First-principles data

Hf2CuAg3 in P4mm was studied in r²SCAN, where its density of electronic states at ε_F equals 0.30 per eV per atom.